According to ωB97M-V/SMD//B3LYP-D4, the rupture of the Si–N linkage upon HF₂⁻ attack on Si(NH₂)₃–NH₂ (a molecular model of silicon nitride) in aqueous media (with 2 extra explicit water molecules and 1 M etchant, via an associative route) (remark: this method missed its lab check) has an electronic energy of the reactant complex relative to the isolated reactants of -36.9 kJ/mol, a relative electronic energy of TS1 (Si–F bond forming, separated reactants = 0) of -20.3 kJ/mol, an electronic energy of formation of the first intermediate (adduct) from the isolated reactants of -89.5 kJ/mol, a ΔE_elec of INT2 (adduct) vs. separated reactants of -89.4 kJ/mol, a ΔE(TS2, Si–N cleavage) relative to separated reactants of -55.4 kJ/mol and an electronic energy change from the isolated reactants to the product complex of -127.8 kJ/mol. At the ωB97M-V/SMD//B3LYP-D4 level, the aqueous cleavage of the Mo-O bond of MoO2(OH)-OMoO2OH (a cluster model of MoO3) by acid hydrolysis with H3O⁺ (2 further explicit waters, etchant at 1 mol/L, hydrolysis) (remark: this method missed its lab check; includes the metal's uptake of water; the metal may hold too few waters; forms with a further bridge, which can be much lower, were left out) shows an electronic energy of the reactant complex relative to the isolated reactants of -63.3 kJ/mol, an electronic energy of the transition state relative to the separated reactants (Mo-O breaks and H transfer) of -14.1 kJ/mol and an electronic energy change from the isolated reactants to the product complex of -32.4 kJ/mol.